Computed values

formula  space group  functional  volume [Å³/atom]
Cd2MgS2Te  P3m1  PET-OMat-S (machine-learned potential)  28.4